Computed values

crystal; space group; functional; remark; result
CoW₂Ta₂; I4/mmm, no. 139; LDA; not the ground state; magnetic moment 0.00 Bohr magnetons per atom
C₂Cl₄N₃P; Cmcm, no. 63; r2SCAN+D4; -; calculated band gap 3.99 eV